DFT results

Ti3Co3GeSi2 (space group P-62m) / DFT-PBE / V/N: 13.3 Å^3/atom
CoTi₂ (space group P3̄m1, #164) / DFT-PBE / density of states within about 0.2 eV of the Fermi energy: 1.202 states/eV per atom / average Fermi velocity: 2.620 10⁵ m/s
AuAlMn2O6 (space group Pmm2), at 5 GPa / DFT-PBE (remark: doubtful: it relaxed to a cell whose proportions differ from the given one's by over 8%) / magnetization M: 0.65 μB/atom
4H-SiC, -4.5% biaxial strain in the (0001) plane / DFT-PBEsol / total energy per atom referenced to zero strain: 86.42 meV/atom / average in-plane normal stress (+ tensile, − compressive): -32.20 GPa
ordered Cd₀.₇₅Zn₀.₂₅Se (space group Pm, #6) / Stillinger-Weber (force field) / V/N: 26.4 Å^3/atom
HfZr₂TaSe₈ (space group P2/m, #10), -2.4% uniaxial strain along [001] / PBE+D3(BJ) / density of states within about 0.4 eV of the Fermi energy: 0.287 states/eV per atom / total energy per atom referenced to zero strain: 2.596 meV/atom / applied uniaxial stress (σ > 0 for tension): -1.513 GPa
ThCN (space group C2/m, #12), +1% biaxial strain in the (100) plane / DFT (r2SCAN) / V/N: 17.2 Å^3/atom
AgAu2Sn (space group F-43m) / DFT-PBE / density: 13.00 g/cm^3 / mean nearest-neighbour (NN) spacing: 2.953 angstrom / unit cell dimension a: 6.819 angstrom / average distance from the Au site to its 8 nearest neighbors: 2.953 angstrom
NbVO₅ (space group Cm, #8), -1.5% biaxial strain in the (001) plane / rev-vdW-DF2 (remark: doubtful) / orientationally averaged effective hole mass (harmonic average): 2.222 m_e
HfSiN₂O (space group Cc, #9) / DFT (LDA) / V/N: 14.8 Å^3/atom
Ba3WO6 (space group R-3) / DFT (r2SCAN) (remark: doubtful) / orientationally averaged effective hole mass (harmonic average): 3.918 m_e
Ba₂Sb₂O₅ (space group P2₁/c, #14), +2% biaxial strain in the (001) plane, other dimensions held / DFT (r2SCAN) / average in-plane normal stress (+ tensile, − compressive): 3.124 GPa